First-principles data

When CaY2SnO6 in R3 is calculated with LDA, the E<sub>form</sub> is -3.28 eV atom⁻¹.
We ran B3LYP on ordered Cd<sub>0.75</sub>Hg<sub>0.25</sub>S in P-43m, No. 215 and found that its computed minimum direct band gap is 1.877 eV.